DFT results

Ga1 In1 O4 Zn1 (P2/m), Ga self-interstitial, Ga and Zn ordered in rows, charge +1, on the In site with 6 O at 2.15 to 2.21 Å, atom: Ga with 4 O at 1.91 to 1.99 Å and 1 In at 2.39 Å, part of the defect by HSE06 ΔSCF on r2SCAN geometries (remark: such values missed their lab check, which had only other elements; metastable, as the same atoms form a lower defect) => Ga 2p binding energy shift with respect to the pristine bulk -0.21 eV